* GaCuTiSc (P4mm, tetragonal): MACE-MPA-0 (machine-learned potential) (remark: doubtful: it relaxed to a cell whose proportions differ from the given one's by over 8%; without LO-TO splitting) maximum zone-center phonon frequency (no LO-TO splitting) 213 cm-1